Calculated properties

At the MS2 level, Fe substituting for Be in AsBeNa (P63/mmc, hexagonal) (1 in every 8 substituted) shows a net spin moment of the cell of 4 μB and a largest spin moment on one atom of 3.163 μB. According to PBE, Mn substituting for Zn in ordered Cd0.5Zn0.5S0.5Se0.5 (Pmm2, orthorhombic) (+0.75% (100) epitaxial strain ({100} in tetragonal indexing), dopant fraction 1/8) has a net spin moment of the cell of 5 μB and a largest spin moment on one atom of 4.639 μB. According to PBE, a neutral Cd monovacancy in ordered Cd0.5Zn0.5O (Pmm2, orthorhombic) (biaxially strained by +1% in the (100) plane (ordered-cell indices), supercell of 32 atoms) has a net spin moment of the cell of 1.91 μB and a largest spin moment on one atom of 0.259 μB. At the PBEsol level, As substituting for Se in Mg6S5Se (P3m1, trigonal) (1 in every 4 substituted) (remark: doubtful: the moment doesn't fit the electron count, so bands are partly filled on this k-mesh) shows a net spin moment of the cell of 0.778 μB and a largest spin moment on one atom of 0.244 μB.